First-principles data

[ωB97M-V//ωB97X-D3(BJ)] gas-phase dissociative ionization e⁻ + SiF2(OSiMe3) → SiF2⁺ + OSiMe3 + 2 e⁻ (remark: not checked against measurements): thermochemical threshold E_th(0 K) = 14.28 eV
[CCSD(T) with measured sublimation enthalpies] reaction MoO2Br2(g) + 1/2 chd(g) → Mo(s) + 1/3 C6H6(g) + CO2(g) + 2 HBr(g), chd: 1,3-cyclohexadiene: ΔH(298 K) of reaction = 0.23 eV
[HSE06] interstitial H in the near-interface region of the Al2O3/GaN(0001) system, a-Al2O3 on Ga-face GaN(0001), interface 1, 3.7 Å into the a-Al2O3, 1 O neighbours for q = +1, 1 Al for q = -1 (remark: one site in one model; this method missed its lab check): isotropic hyperfine coupling constant A_iso of the 1H nucleus with the most spin density, charge state 0 = 815.4 MHz
[ωB97M-V/C-PCM//B3LYP-D4] the aqueous reaction H2O2 + SiH(OH)(GeH3)2 → H2O + Si(OH)2(GeH3)2, undissociated molecules at 1 mol/L in pure water, no explicit solvent (remark: checked against only a few measurements): reaction free energy at 25 °C = -431.2 kJ mol⁻¹